Simulation summary

When a surface W atom (bonded to 10 W, and to C of the adsorbate; level with the adsorbate-free surface's top heavy atom; one of 2 alike) beside reacted InMe3 (split into CH3In (on W) and 2 × CH3 (on W)) on clean W(110) surface (areal coverage of 0.88 per square nanometer) is calculated with r2SCAN on r2SCAN+rVV10 geometries (remark: other products may be lower), the atoms-in-molecules (AIM) charge on W in the ground state is 0.20 e and the W Bader charge (core-hole state, incl. hole charge) is -0.39 e.